Simulation summary

When In2Al3NAs4 [Cm, monoclinic] is calculated with MACE-MPA-0 (machine-learned potential), the formation energy from the elements is -0.34 eV per atom.

We ran rVV10 on PbSiGe2 [P-4m2, tetragonal] (remark: doubtful: it includes the strain energy of another functional's geometry) and found that its formation energy from the elements is 0.25 eV per atom.

When double perovskite Ba2CuWO6 is calculated with r²SCAN (remark: doubtful: it includes the strain energy of another functional's geometry), the formation energy from the elements is -2.51 eV per atom.

When PbCd2S2Se [P3m1] is calculated with LDA, the formation energy from the elements is -0.52 eV per atom.

When β-quartz silica is calculated with SevenNet-l3i5 (machine-learned potential), the formation energy from the elements is -2.79 eV per atom. Experiment gives SiO2 (low quartz (α-quartz), P3121) a formation enthalpy of -910.9 kJ/mol (298 K).

When sodium silicide [C2/c, monoclinic] is calculated with GGA-PBE, the formation energy from the elements is -0.02 eV per atom.

We ran revTPSS on Si3C2Ge [P3m1] (remark: doubtful: it includes the strain energy of another functional's geometry) and found that its formation energy from the elements is 0.11 eV per atom.

When Ti4NbN5 [Immm, orthorhombic] is calculated with GGA-PBEsol, the formation energy from the elements is -1.81 eV per atom.

When CsSbO2 [C2/c, monoclinic] is calculated with GGA-PBEsol, the formation energy from the elements is -1.59 eV per atom.

We ran optB88-vdW on HfSnGeSiO8 [P2, monoclinic] (remark: doubtful: it includes the strain energy of another functional's geometry) and found that its formation energy from the elements is -2.57 eV per atom.

We ran GGA-PBE on vanadium pentasulfide [I4/mmm, tetragonal] and found that its formation energy from the elements is -0.35 eV per atom.

When MnCu3 [Cmmm] is calculated with SevenNet-0 (machine-learned potential) (remark: not the ground state), the formation energy from the elements is 0.15 eV per atom.

When RuIr2TaO8 [Cmm2, orthorhombic] is calculated with GGA-PBE (remark: doubtful: it includes the strain energy of another functional's geometry), the formation energy from the elements is -1.34 eV per atom.

When zinc metastannate [R32, rhombohedral] is calculated with PBEsol+D3, the formation energy from the elements is -1.76 eV per atom.

We ran LDA on BaPbTi2O6 [P4/mmm, tetragonal] (remark: doubtful: it includes the strain energy of another functional's geometry) and found that its formation energy from the elements is -3.04 eV per atom.

When Pd6Si2Ge [P-62c] is calculated with revTPSS (remark: doubtful: it includes the strain energy of another functional's geometry), the formation energy from the elements is -0.72 eV per atom.

When Mg2ScTa [Pmm2, orthorhombic] is calculated with GGA-PBEsol, the formation energy from the elements is 0.26 eV per atom.

When Sn2InTaO6 [P4/mmm] is calculated with SevenNet-l3i5 (machine-learned potential), the formation energy from the elements is -1.70 eV per atom.

When ZrTiSi2 [Cmmm] is calculated with r²SCAN (remark: doubtful: it includes the strain energy of another functional's geometry), the formation energy from the elements is -0.51 eV per atom.

When Co2OSeI2 [Pmm2] is calculated with rev-vdW-DF2, the formation energy from the elements is -0.44 eV per atom.

We ran PBE+U on NaV2F7 [Cmmm, orthorhombic] and found that its formation energy from the elements is -3.15 eV per atom.

We ran PBE+D3(BJ) on Mo2VSnS8 [P-6m2] and found that its formation energy from the elements is -0.74 eV per atom.

When W2V2SeTe7 [Pm, monoclinic] is calculated with PET-MAD-S 1.6 (machine-learned potential) (remark: doubtful: it includes the strain energy of another functional's geometry), the formation energy from the elements is -0.29 eV per atom.

When HfWCN [Pmn21] is calculated with LDA, the formation energy from the elements is -0.77 eV per atom.

When InTe [P63/mmc] is calculated with PBE+D3 (remark: doubtful: it includes the strain energy of another functional's geometry), the formation energy from the elements is -0.34 eV per atom. As measured, InTe (I4/mcm) has a formation enthalpy of -17.2 kcal/mol (298 K).

We ran GGA-PBEsol on PtNiAu2 [P2/m] and found that its formation energy from the elements is 0.09 eV per atom.

When hexagonal Ni2In is calculated with GGA-PBEsol, the formation energy from the elements is 0.02 eV per atom.

When Ga2Se2Te [R-3m] is calculated with r²SCAN+rVV10, the formation energy from the elements is -0.41 eV per atom.

We ran PW91 on ZrCo6Ge3Si3 [P-6m2, hexagonal] (remark: doubtful: it includes the strain energy of another functional's geometry) and found that its formation energy from the elements is -0.40 eV per atom.

When erniggliite (Tl2As2SnS6) is calculated with SevenNet-0 (machine-learned potential), the formation energy from the elements is -0.31 eV per atom.

When RuCo [Cm, monoclinic] is calculated with PET-OMat-S (machine-learned potential), the formation energy from the elements is 0.18 eV per atom.

We ran r²SCAN on GaAl3Se6 [Cm, monoclinic] and found that its formation energy from the elements is -0.86 eV per atom.